Computed values

According to DFT-PBEsol, trigonal Mg2Zn2SSe3 (space group P3m1) (uniaxial [11-20] strain of -2%) has a calculated electronic band gap of 1.45 eV.

According to r2SCAN+SOC, monoclinic RaSnCl5F (space group Cm) has a calculated electronic band gap of 3.09 eV.